First-principles data

Formula  Case  Method  Remark  Result
Y_Co at the 7-fold CoSi₂(001)/Si(001) interface  1.69×10¹⁴ per cm²  HSE  another sort of site lies lower; a lone dopant may differ; an idealized interface; the same calculation in r2SCAN failed its lab check  Schottky barrier height for electrons, φBn 0.26 eV; ΦBp 0.89 eV
a-P₂O₅ in contact with single-layer molybdenum diselenide  -  r2SCAN with hybrid band edges  a learned potential made the glass; this method failed its lab check  conduction-band offset ΔEc (barrier for electrons) 2.018 eV; valence-band offset ΔEv (barrier for holes) 5.092 eV
amorphous P2Zr2O9 on GaN  -  r2SCAN with hybrid band edges  a learned potential made the glass  valence-band offset ΔEv (barrier for holes) 1.594 eV
cubic NbRh₃(110) deposited on trigonal GST(0001)  -  r2SCAN+rVV10 with HSE06 band edges  this method failed a lab check: a barrier's change between two metals on one substrate  ΦBn 0.50 eV; ΦBp -0.17 eV
hexagonal tungsten carbide (10-10) deposited on orthorhombic lead zirconate (001)  -  r2SCAN+rVV10 with HSE06 band edges  this method failed a lab check: a barrier's change between two metals on one substrate  ΦBn 1.51 eV; ΦBp 2.03 eV
hexagonal InGaO₃(10-10) with a tetragonal dinickel boride (101) overlayer  -  r2SCAN+rVV10  this method failed a lab check: work of separation  work per unit area to separate the interface into two free surfaces 1.41 J m-2
Fm-3m KCl(100) on P4mm PbTiO3(100)  -  r2SCAN+rVV10 with HSE06 band edges  -  valence band discontinuity ΔEv (positive if higher in the film) -1.53 eV; conduction band discontinuity ΔEc (positive if higher in the film) 2.21 eV
ditantalum silicide on aluminum nitride (000-1)  -  r2SCAN with HSE06 band edges  this method failed its lab check  ΦBn 2.29 eV; ΦBp 3.32 eV
calcium stannate/potassium tantalate heterojunction (substrate: KTa₀.₇₅Nb₀.₂₅O₃(001))  -  a dielectric-dependent hybrid with spin–orbit coupling  this method failed a lab check: barrier for electrons  conduction band discontinuity ΔEc (positive if higher in the second layer) -0.441 eV
zinc(0001) in contact with magnesium silicon nitride (100)  -  r2SCAN+rVV10  -  metal–substrate distance 2.61 angstrom
rhombohedral barium hexafluorostannate (01-12) grown on orthorhombic ZnO₂H₂(001)  -  r2SCAN+rVV10 with HSE06 band edges  -  valence band discontinuity ΔEv (positive if higher in the film) -2.80 eV; conduction band discontinuity ΔEc (positive if higher in the film) 0.03 eV
rhombohedral CaPdF₆(11-20) with a cubic hafnium carbide (100) overlayer  -  r2SCAN+rVV10  -  minimum interfacial distance 1.98 angstrom; interface dipole -2.60 eV
sodium(110) in contact with ditantalum silicide (112)  -  r2SCAN+rVV10  -  reversible work per unit area to separate the interface into two free surfaces 1.37 J m-2; work of adhesion (capped at twice the metal surface energy) 0.53 J m-2; Young's contact angle 0 degrees; metal–substrate distance 2.29 angstrom
pentatungsten trisilicide on aluminum antimonide (110)  -  r2SCAN with HSE06 band edges  this method failed its lab check  ΦBn 0.78 eV; ΦBp 0.80 eV
W3Ti on amorphous ZrO2  -  r²SCAN  a learned potential made the glass  separated-electrode WF 3.869 eV; unrelaxed W_sep 3.630 J m-2
single-layer tungsten disulfide in contact with osmium(10-10)  -  r2SCAN+rVV10 with HSE06 band edges  this method failed a lab check: a barrier's change between two contacts, against spectra  ΦBn 0.892 eV; ΦBp 1.174 eV